Simulation summary

SiC (space group P63mc), Al on Si's site at the Si core of the Frank partial of vacancy type, 4H polytype, Burgers vector 1/4[0001], line along ⟨11-20⟩, fault plane (0001), lowest core structure found, one defect per 12.3 Å of line; r2SCAN meta-GGA; distance from Al to its nearest atom (in the bulk, charge -1): 1.97 Å; Löwdin charge of Al (in the bulk, charge -1): 0.83 e
cubic Si (space group Fd-3m), Al_Si at the perfect screw dislocation, Burgers vector 1/2⟨110⟩, line along ⟨110⟩, core structure: glide set, reconstructed with a double period, one defect per 15.4 Å of line; r2SCAN meta-GGA; distance from Al to its nearest atom (at the core, charge -1): 2.39 Å; Löwdin charge of Al (at the core, charge -1): 0.05 e; distance of its best site from the core's centre (charge -1): 0.9 Å; excess Voronoi volume of its best site in the clean core (charge -1): 4.7 %